Simulation summary

With DFT (PBEsol), we obtain for cubic FeWV₂ (Fm3̄m, No. 225) a bulk modulus B_0 of 256 GPa.

Calculations on hexagonal SnPdSr (P6̄2m, No. 189) with mBEEF (remark: doubtful: it includes the strain energy of another functional's geometry) yield a ΔH_f of -0.80 eV/atom.

Calculations on a (100)-oriented stannite InZn₂CuS₄ surface (I4̄2m, No. 121) (10.8 Å thick film) with DFT (PBEsol) yield a surface energy σ of 0.99 J/m².

With DFT (r2SCAN), we obtain for orthorhombic InAl₂Ga₆Ag₃La₃ (F222, No. 22) a crystallographic density D_x of 7.031 g/cm^3, an average nearest-neighbor distance of 2.702 angstrom, an a of 6.131 angstrom, a lattice parameter b of 11.12 angstrom, a unit-cell edge length c of 18.40 angstrom and a mean interatomic distance between aluminum and its 4 nearest neighbouring atoms of 2.624 angstrom.

With hybrid DFT (HSE06), we obtain for a neutral H interstitial in Hf6FeNi (C2/m) (32-atom cell) a DOS near E_F (about ±0.4 eV) of 0.715 states/eV per atom.

With SevenNet-0 (machine-learned potential), we obtain for hexagonal Ga₃PdPt₂Mg₃ (P6̄2m, No. 189) (remark: doubtful: it relaxed to a cell whose proportions differ from the given one's by over 8%; without LO-TO splitting) a highest Γ-point phonon frequency of 228 1/cm.

Calculations on the (10-10) surface of RbK2I3 (P-3m1) (13.1 Å film) with DFT (PBEsol) yield a surface energy σ of 0.28 J/m².

Calculations on Zr5TaAsN5 (P1) (far pair) with DFT (LDA) yield a DOS near E_F (about ±0.4 eV) of 0.373 states/eV per atom.

With DFT (r2SCAN), we obtain for a neutral P interstitial in In3Al5PAs7 (Pm) (32-atom cell) a calculated largest eigenvalue gap in the neighborhood of the Fermi level of 0.389 eV and a calculated gap between the highest occupied and lowest unoccupied levels of 0.000 eV.

With vdW-DF3-opt2, we obtain for the neutral nitrogen vacancy (VN) in cubic Y₃MgN (Pm3̄m, No. 221) (40-atom simulation cell, with respect to the elemental phases) (remark: doubtful: it includes the strain energy of another functional's geometry) a defect formation enthalpy ΔH_f of 4.19 eV.

With hybrid DFT (HSE06), we obtain for Fe3Co4NiB4 (Amm2) a DOS near E_F (about ±0.4 eV) of 0.254 states/eV per atom, a spin polarization ratio near the Fermi energy of -10.40 % and a maximum local spin moment of 3.130 μ_B.

Calculations on Ti4Co7Ge6 (Im-3m) with r2SCAN-L yield a DOS near E_F (about ±0.4 eV) of 0.787 states/eV per atom.